CdSrBaCl₆ (space group Imm2, No. 44) was studied in r²SCAN, where its minimum optical phonon frequency ω_min at the Γ point (imaginary modes negative) equals -55.33 1/cm, its ⟨ε∞⟩ equals 3.112 and its directionally averaged long-wavelength refractive index equals 1.764. Within HSE03, In₂GeS (space group R3̄m, No. 166) is found to have a minimum optical phonon frequency ω_min at the Γ point (imaginary modes negative) of 79.76 1/cm. ordered HgSe₀.₂Te₀.₈ (space group R3m, No. 160) was studied in r²SCAN, where its minimum optical phonon frequency ω_min at the Γ point (imaginary modes negative) equals 15.22 1/cm, its average lattice thermal conductivity at 300 K equals 0.699 W/m·K, its phonon thermal conductivity perpendicular to the c-axis at 300 K equals 0.749 W/m·K and its isotropic average of the lattice thermal conductivity tensor at 300 K in the absence of isotopic disorder equals 0.699 W/m·K. Experiment gives HgSe0.2Te0.8 (alloy, zincblende, F-43m) a thermal conductivity of 0.66 W/(m K) (polycrystal, 293 K, lattice part). Within r²SCAN, ordered Si₀.₁₂₅Ge₀.₈₇₅ (space group P4̄m2, No. 115) (at p = 8 GPa) is found to have a minimum optical phonon frequency ω_min at the Γ point (imaginary modes negative) of 68.98 1/cm.